First-principles data

When an O atom (bonded to 1 Ga and 2 Zn at 1.83 to 1.97 Å) in low-density a-InGaZnO₄ (ρ = 4.75 g/cm³) (pristine, quenched model 3) is calculated with LAK on r²SCAN geometries (remark: such values missed their lab check; a learned potential made the glass), the electric quadrupole coupling constant C_Q of the O-17 nucleus is 4.93 MHz. We ran DFT-r2SCAN on an O atom (bonded to 1 Ga and 2 Zn; 1.92 Å from the defect) at interstitial H (charge -1; as a hydroxyl; nearest metals Zn at 2.4 Å, Zn at 2.5 Å, Ga at 2.8 Å, Ga at 2.9 Å and Zn at 2.9 Å) in a-InGaZnO (In:Ga:Zn = 1:3:6) (remark: such values missed their lab check; a learned potential made the glass; it may ionize in a larger cell; metals trap two of the electrons, and in HSE06 such forms are almost never as stable as charge +1) and found that its electric quadrupole coupling constant C_Q of the O-17 nucleus is 3.82 MHz and its η_Q is 0.80. We ran LAK on r²SCAN geometries on an O atom (neighbours Ga at 1.88 Å (which has 5 O), In at 2.13 Å (4 O), In at 2.15 Å (7 O); 3.18 Å from the defect) at interstitial H (charge -1; as H on metal; nearest metals In at 1.8 Å, In at 2.0 Å, Ga at 3.3 Å, Ga at 3.4 Å and Ga at 3.5 Å) in amorphous ternary oxide containing indium and gallium in a mole ratio of 3 to 1 (remark: such values missed their lab check; a learned potential made the glass; usually not the lowest form at this charge; includes a lasting rearrangement of the glass) and found that its electric quadrupole coupling constant C_Q of the O-17 nucleus is 4.67 MHz and its η_Q is 0.27. When an O atom (bonded to 1 Ga and 2 Zn; 2.37 Å from the defect) at interstitial H (charge +1; as a hydroxyl; nearest metals Zn at 2.5 Å, Zn at 2.7 Å, Zn at 2.8 Å, In at 2.9 Å and Ga at 3.6 Å) in amorphous In-Ga-Zn oxide (In:Ga:Zn = 4:2:3) is calculated with DFT-r2SCAN (remark: such values missed their lab check; a learned potential made the glass), the electric quadrupole coupling constant C_Q of the O-17 nucleus is 4.72 MHz and the η_Q is 0.28. We ran HSE06 on r²SCAN geometries on an O atom (bonded to 3 In and 1 Zn; 3.51 Å from the defect) at interstitial H (charge -1; as a hydroxyl; nearest metals Zn at 2.4 Å, Zn at 2.5 Å, In at 2.6 Å, In at 2.6 Å and In at 2.8 Å) in amorphous ternary oxide containing indium and zinc in a mole ratio of 1 to 2 (remark: such values missed their lab check; a learned potential made the glass; it may ionize in a larger cell; metals trap two of the electrons, and in HSE06 such forms are almost never as stable as charge +1; includes a lasting rearrangement of the glass) and found that its electric quadrupole coupling constant C_Q of the O-17 nucleus is 2.20 MHz. We ran DFT-r2SCAN on an O atom (of a hydroxyl; neighbours Ga at 1.94 Å (which has 5 O), Zn at 2.00 Å (4 O); H at 0.969 Å; 0.97 Å from the defect) at interstitial H (charge -1; as a hydroxyl; nearest metals Ga at 2.4 Å, Zn at 2.5 Å, In at 3.1 Å, Ga at 3.4 Å and Zn at 3.7 Å) in a-InGaZnO (In:Ga:Zn = 1:3:2) (remark: such values missed their lab check; a learned potential made the glass; it may ionize in a larger cell; metals trap two of the electrons, and in HSE06 such forms are almost never as stable as charge +1; the sign means little, as η is near 1) and found that its electric quadrupole coupling constant C_Q of the O-17 nucleus is 7.06 MHz and its η_Q is 1. When an O atom (bonded to 2 In and 2 Zn; 2.94 Å from the defect) at interstitial H (charge -1; as H on metal; nearest metals Ga at 1.6 Å, Zn at 1.9 Å, Zn at 2.3 Å, In at 3.0 Å and Zn at 3.2 Å) in a-InGaZnO (In:Ga:Zn = 1:1:2) is calculated with DFT-r2SCAN (remark: such values missed their lab check; a learned potential made the glass; usually not the lowest form at this charge; includes a lasting rearrangement of the glass), the electric quadrupole coupling constant C_Q of the O-17 nucleus is -1.87 MHz and the η_Q is 0.03. When an O atom (bonded to 1 In and 3 Zn; 3.54 Å from the defect) at interstitial H (charge -1; as a hydroxyl; nearest metals Zn at 2.4 Å, Zn at 2.6 Å, Zn at 2.6 Å, Ga at 2.7 Å and In at 2.7 Å) in amorphous In-Ga-Zn oxide (In:Ga:Zn = 1:1:4) is calculated with LAK on r²SCAN geometries (remark: such values missed their lab check; a learned potential made the glass; the structure isn't a minimum in HSE06; it may ionize in a larger cell; metals trap two of the electrons, and in HSE06 such forms are almost never as stable as charge +1), the electric quadrupole coupling constant C_Q of the O-17 nucleus is -2.52 MHz. We ran LAK on r²SCAN geometries on an O atom (bonded to 1 In and 3 Zn; 1.97 Å from the defect) at interstitial H (charge -1; as a hydroxyl; nearest metals Ga at 2.3 Å, In at 2.4 Å, Zn at 2.7 Å, In at 2.7 Å and Zn at 2.8 Å) in a-InGaZnO (In:Ga:Zn = 2:1:2) (remark: such values missed their lab check; a learned potential made the glass; it may ionize in a larger cell; metals trap two of the electrons, and in HSE06 such forms are almost never as stable as charge +1) and found that its electric quadrupole coupling constant C_Q of the O-17 nucleus is 2.69 MHz. We ran DFT-r2SCAN on an O atom (bonded to 3 In; 3.95 Å from the defect) at interstitial H (charge -1; as a hydroxyl; nearest metals In at 2.4 Å, In at 2.5 Å, In at 2.6 Å, Ga at 2.8 Å and In at 3.1 Å) in amorphous In-Ga oxide (In:Ga = 2:1) (remark: such values missed their lab check; a learned potential made the glass; the structure isn't a minimum in HSE06; it may ionize in a larger cell; metals trap two of the electrons, and in HSE06 such forms are almost never as stable as charge +1) and found that its electric quadrupole coupling constant C_Q of the O-17 nucleus is 3.80 MHz and its η_Q is 0.55. We ran HSE06 on r²SCAN geometries on an O atom (bonded to 2 In, 1 Ga and 1 Zn; 2.91 Å from the defect) at interstitial H (charge +1; as a hydroxyl; nearest metals Ga at 2.4 Å, In at 2.6 Å, In at 2.6 Å, In at 2.9 Å and Ga at 3.2 Å) in a-InGaZnO (In:Ga:Zn = 4:1:1) (remark: such values missed their lab check; a learned potential made the glass; the sign means little, as η is near 1) and found that its electric quadrupole coupling constant C_Q of the O-17 nucleus is -4.48 MHz. We ran DFT-r2SCAN on an O atom (bonded to 4 In; 3.97 Å from the defect) at interstitial H (charge -1; as a hydroxyl; nearest metals Ga at 2.4 Å, In at 2.7 Å, In at 2.9 Å, Zn at 2.9 Å and In at 3.1 Å) in a-InGaZnO (In:Ga:Zn = 2:1:1) (remark: such values missed their lab check; a learned potential made the glass; the structure isn't a minimum in HSE06; it may ionize in a larger cell; metals trap two of the electrons, and in HSE06 such forms are almost never as stable as charge +1; includes a lasting rearrangement of the glass) and found that its electric quadrupole coupling constant C_Q of the O-17 nucleus is 2.30 MHz and its η_Q is 0.73. We ran HSE06 on r²SCAN geometries on an O atom (bonded to 3 In and 1 Ga at 1.88 to 2.29 Å) in a-InGaZnO (In:Ga:Zn = 3:1:2) (pristine, quenched model 5) (remark: such values missed their lab check; a learned potential made the glass) and found that its electric quadrupole coupling constant C_Q of the O-17 nucleus is 1.90 MHz. We ran HSE06 on r²SCAN geometries on an O atom (bonded to 1 In and 3 Zn; 3.45 Å from the defect) at an O vacancy holding one H (charge -1; as H on metal; the missing O was bonded to 1 In and 3 Zn; nearest metals Zn at 1.5 Å, Zn at 1.7 Å, Zn at 1.8 Å, Zn at 2.6 Å and Zn at 2.9 Å) in amorphous In-Zn oxide (In:Zn = 1:3) (remark: such values missed their lab check; a learned potential made the glass; metals trap two of the electrons, and in HSE06 such forms are almost never as stable as charge +1) and found that its electric quadrupole coupling constant C_Q of the O-17 nucleus is -3.73 MHz. When an O atom (bonded to 2 Ga and 2 Zn; 3.26 Å from the defect) at interstitial H (charge +1; as a hydroxyl; nearest metals Ga at 2.2 Å, Ga at 2.3 Å, Ga at 2.6 Å, Ga at 2.8 Å and Ga at 3.4 Å) in amorphous ternary oxide containing gallium and zinc in a mole ratio of 2 to 1 is calculated with HSE06 on r²SCAN geometries (remark: such values missed their lab check; a learned potential made the glass), the electric quadrupole coupling constant C_Q of the O-17 nucleus is 3.03 MHz. When an O atom (bonded to 4 In at 2.12 to 2.38 Å) in a-InGaZnO (In:Ga:Zn = 10:1:1) (pristine, quenched model 1) is calculated with HSE06 on r²SCAN geometries (remark: such values missed their lab check; a learned potential made the glass), the electric quadrupole coupling constant C_Q of the O-17 nucleus is 3.78 MHz. We ran HSE06 on r²SCAN geometries on an O atom (neighbours Ga at 1.88 Å (which has 4 O), Ga at 1.90 Å (4 O), In at 2.09 Å (5 O); 2.52 Å from the defect) at interstitial H (charge -1; as H on metal; nearest metals Ga at 1.6 Å, In at 1.9 Å, Ga at 2.7 Å, In at 2.9 Å and Ga at 3.0 Å) in amorphous ternary oxide containing indium and gallium in a mole ratio of 1 to 1 (remark: such values missed their lab check; a learned potential made the glass; usually not the lowest form at this charge) and found that its electric quadrupole coupling constant C_Q of the O-17 nucleus is 6.04 MHz and its η_Q is 0.22. When an O atom (bonded to 2 In and 1 Ga; 3.47 Å from the defect) at interstitial H (charge -1; as H on metal; nearest metals In at 1.7 Å, In at 3.1 Å, In at 3.2 Å, Ga at 3.4 Å and Ga at 3.5 Å) in a-InGaZnO (In:Ga:Zn = 2:2:1) is calculated with LAK on r²SCAN geometries (remark: such values missed their lab check; a learned potential made the glass; usually not the lowest form at this charge; includes a lasting rearrangement of the glass), the electric quadrupole coupling constant C_Q of the O-17 nucleus is 4.76 MHz. When an O atom (bonded to 3 In and 1 Zn; 3.26 Å from the defect) at an O vacancy holding one H (charge +1; as H on metal; the missing O was bonded to 3 In; nearest metals In at 2.0 Å, In at 2.1 Å, In at 2.8 Å, In at 3.3 Å and In at 3.7 Å) in amorphous ternary oxide containing indium and zinc in a mole ratio of 2 to 1 is calculated with LAK on r²SCAN geometries (remark: such values missed their lab check; a learned potential made the glass; the sign means little, as η is near 1), the electric quadrupole coupling constant C_Q of the O-17 nucleus is 2.79 MHz. When an O atom (bonded to 3 In and 1 Ga; 2.81 Å from the defect) at an O vacancy holding two H (charge 0; as two H on metals; the missing O was bonded to 1 In and 3 Zn; nearest metals Zn at 1.9 Å, Zn at 1.9 Å, In at 2.1 Å, Zn at 2.2 Å and In at 3.6 Å) in a-InGaZnO (In:Ga:Zn = 5:1:6) is calculated with LAK on r²SCAN geometries (remark: such values missed their lab check; a learned potential made the glass; the sign means little, as η is near 1), the electric quadrupole coupling constant C_Q of the O-17 nucleus is 2.82 MHz. When an O atom (bonded to 3 Ga at 1.85 to 1.95 Å) in amorphous ternary oxide containing indium and gallium in a mole ratio of 1 to 2 (pristine, quenched model 2) is calculated with LAK on r²SCAN geometries (remark: such values missed their lab check; a learned potential made the glass), the electric quadrupole coupling constant C_Q of the O-17 nucleus is 3.88 MHz. When an O atom (bonded to 1 Ga and 2 Zn; 3.74 Å from the defect) at interstitial H (charge -1; as a hydroxyl; nearest metals Ga at 2.4 Å, Zn at 2.4 Å, Ga at 2.7 Å, Ga at 2.8 Å and Ga at 2.8 Å) in amorphous Ga-Zn oxide (Ga:Zn = 1:1) is calculated with HSE06 on r²SCAN geometries (remark: such values missed their lab check; a learned potential made the glass; metals trap two of the electrons, and in HSE06 such forms are almost never as stable as charge +1; includes a lasting rearrangement of the glass), the electric quadrupole coupling constant C_Q of the O-17 nucleus is 5.09 MHz. When an O atom (bonded to 1 In and 2 Ga; 2.58 Å from the defect) at an O vacancy (charge 0; the missing O was bonded to 1 In and 2 Ga; nearest metals In at 1.1 Å, Ga at 1.5 Å, Ga at 3.2 Å, Ga at 3.3 Å and Ga at 3.4 Å) in a-InGaZnO (In:Ga:Zn = 1:4:1) is calculated with DFT-r2SCAN (remark: such values missed their lab check; a learned potential made the glass; includes a lasting rearrangement of the glass), the electric quadrupole coupling constant C_Q of the O-17 nucleus is 3.39 MHz and the η_Q is 0.66. We ran LAK on r²SCAN geometries on an O atom (bonded to 5 In; to 4 In without the defect; 2.76 Å from the defect) at an O vacancy holding one H (charge +1; as H on metal; the missing O was bonded to 3 In; nearest metals In at 1.9 Å, In at 2.3 Å, In at 2.4 Å, In at 3.4 Å and In at 4.0 Å) in a-In₂O₃ (remark: such values missed their lab check; a learned potential made the glass) and found that its electric quadrupole coupling constant C_Q of the O-17 nucleus is -0.92 MHz.